Calculations on ordered In0.75Ga0.25Te0.5Se0.5 (Cm) with PBE+D3(BJ) yield an atomic volume of 31 Å^3/atom.